First-principles data

Calculations on Ba2WTeO8 [I-4] with GGA-PBEsol (remark: doubtful: it includes the strain energy of another functional's geometry) yield an energy of mixing from BaWO4 and BaTeO4 in the I41/a structure of 0.648 meV/atom.